Calculated properties

## gas-phase reaction W(CH₃O)₃Cl₂ + CH₃OH → W(CH₃O)₄Cl + HCl
collision-limit rate theory on r²SCAN-D4//ωB97X-D3(BJ) results
remark: the same calculation in ωB97M-V missed its lab check on rates; no saddle was found, and the real rate may be far lower; a second search found a slower path, over a saddle; strong spin-orbit coupling is left out
upper bound on log10(k∞/cm³ molecule⁻¹ s⁻¹) at 100 °C: -12.7
upper bound on log10(k∞/cm³ molecule⁻¹ s⁻¹) at 200 °C: -12.2
upper bound on log10(k∞/cm³ molecule⁻¹ s⁻¹) at 300 °C: -11.9
upper bound on log10(k∞/cm³ molecule⁻¹ s⁻¹) at 400 °C: -11.7